Computed values

Formula; Symmetry; System; Method; Strain-induced change in total energy [meV per atom]; avg. in-plane stress (+ = tension) [GPa]
MoW₆Ta; P2/m; -1% (001) biaxial strain; EAM (force field); 5.232; -5.269
HfZrMo2N4; Pmm2; +1% biaxial strain in the (001) plane; SevenNet-0 (machine-learned potential); 2.656; 3.841